Calculated properties

Br3 Ce1 F1 in Pmma was studied in r2SCAN+rVV10, where its conduction-band mass along the layers equals 13 m₀, its electron effective mass for density of states calculations equals 24 m₀, its effective density of states in the conduction band at 300 K equals 2.9e+21 per cm³, its ΔE to next CB equals 0.00 eV, its effective hole mass equals 2.1 m₀ and its effective mass of holes within the layers equals 2.0 m₀.